Simulation summary

Task: estimate the HSE06@PBE result for a freestanding sheet of MoSeTe.
Answer: calculated smallest direct gap 1.978 eV